Simulation summary

According to r2SCAN+rVV10, Gd on Mg's site in Mg3CdTe4 in P-43m (an ordered alloy) has a gadolinium Bader net charge at a total defect charge of +1 of 1.77 e and a gadolinium Bader net charge at a total defect charge of -1 of 1.68 e.